DFT results

Crystal	System	Functional	Remark	Average length of the bonds undergoing the stretching vibration [angstrom]
α-cristobalite SiO2(101) with 4.9 single silanols per nm²	band of the symmetric C-H stretch of CH3 bonded to Al (2 modes per cell) at the reacting site after the step Hf-O-H* + AlMe3 → Hf-O-AlMe2* + CH4 (earlier: HfCl4 binds at O-H and loses Cl as HCl, then H2O replaces the grafted group's Cl with OH, releasing HCl (three times)), 1.6 nm² cell	DFT (PBEsol)	the product may have lower forms	1.106